With DFT-PBE, we obtain for Ag6Cr2O8BrCl (space group P4mm) (-2% uniaxial strain along [100]) a calculated smallest valence-to-conduction band gap at the same k-point of 1.270 eV.